Calculated properties

| compound | functional | remark | result |
|---|---|---|---|
| RhCl3 + Si → RhCl2 + SiCl reaction with all species adsorbed on Rh(111) | rev-vdW-DF2 | the barrier may be too low, as DFT didn't follow the whole path | length of the breaking Rh-Cl bond in the transition state 2.33 angstrom; TS Cl···Si distance (bond formation) 3.02 angstrom; magnitude of the imaginary vibrational wavenumber at the saddle point, slab kept rigid 74 cm^-1; net charge on the adsorbate at the saddle point (Bader partitioning) 0.14 e; ZPVE correction to the forward barrier height 0.01 eV |
| surface reaction RhCl(PF3)2(ads) + SiI3(ads) → Rh(PF3)2(ads) + SiClI3(ads) on the Si-terminated (011) surface of MnP-type RhSi (lattice parameters b < a < c) | rev-vdW-DF2 | a reactant or product has no intact minimum; further bonds break past the saddle | length of the breaking Rh-Cl bond in the transition state 2.76 angstrom; TS Cl···Si distance (bond formation) 2.61 angstrom; magnitude of the imaginary vibrational wavenumber at the saddle point, slab kept rigid 107 cm^-1; net charge on the adsorbate at the saddle point (Bader partitioning) -0.98 e |
| the reaction AlH(CH3)2* + RhCl3* → AlH(CH3)2Cl* + RhCl2* on Al/Rh-terminated RhAl(110) | rev-vdW-DF2 | the saddle is only one stage's, and another may be higher; DFT didn't follow the whole path | length of the breaking Rh-Cl bond in the transition state 2.38 angstrom; TS Al···Cl distance (bond formation) 3.32 angstrom; magnitude of the imaginary vibrational wavenumber at the saddle point, slab kept rigid 62 cm^-1; net charge on the adsorbate at the saddle point (Bader partitioning) -1.35 e; ZPVE correction to the forward barrier height 0.02 eV |